- dissociation of adsorbed SiCl$_{3}$F into SiCl$_{3}$* and F* on Si-terminated C54 TiSi$_{2}$(111): RPBE//rev-vdW-DF2 (remark: DFT didn't follow the whole path; the reactant is unbound in this method, so this means little) E$_{a}$ from the adsorbed reactant 1.00 eV